First-principles data

Task: estimate the DFT (r2SCAN) result for LaPtH5 (C2/c).
Answer: Bader volume averaged over La sites 20.6 Å3, Bader volume averaged over Pt sites 21.7 Å3 and Bader volume averaged over H sites 6.4 Å3

Q: What does DFT (r2SCAN) give for ScMg$_5$In$_6$ (Immm, No. 71)?
A: The CIE 1976 lightness is 87, the CIELAB red-green coordinate a* is 1, the b* value is -1 and the C* (CIELAB color) is 2.

Task: estimate the DFT (r2SCAN) result for NbNi2Rh (Pmmn).
Answer: ⟨q$_{Bader}$⟩(Nb) 1.36 e, ⟨q$_{Bader}$⟩(Ni) -0.31 e and ⟨q$_{Bader}$⟩(Rh) -0.75 e

Q: What does r2SCAN+U give for LiVSi2O6 (P21/c)?
A: The elastic constant C$_{46}$ is 14.6 GPa.

Task: estimate the DFT (r2SCAN) result for CePd2Al8 (No. 12).
Answer: Ce 5d PDOS at E$_F$ (states/eV/Ce atom) 0.25, Ce 4f PDOS at E$_F$ (states/eV/Ce atom) 0.48, Pd 4d PDOS at E$_F$ (states/eV/Pd atom) 0.063 and Al 3p PDOS at E$_F$ (states/eV/Al atom) 0.14

Q: What does DFT (r2SCAN) give for Sc$_4$Pd$_5$Pt (C2/m, No. 12)?
A: The calculated band gap E$_g$ is 0.00 eV.

Task: estimate the DFT (r2SCAN) result for Cs3Rh2O6 (R-3).
Answer: ħω_p 0.89 eV, Fermi velocity v$_F$ (rms) 2.36 ×10⁵ m/s, interconnect figure of merit ρλ 163 ×10⁻¹⁶ Ω m², plasma frequency along the direction where it is lowest 0.12 eV, ω$_p$,max 1.53 eV and figure of merit ρλ along the optimal transport axis 55.7 ×10⁻¹⁶ Ω m²

Q: What does r2SCAN+U give for Am2Ti3O8 (C2/m)?
A: The magnetic polarization J is 0.96 T and the electron spin polarisation at ε$_F$ is 100 %.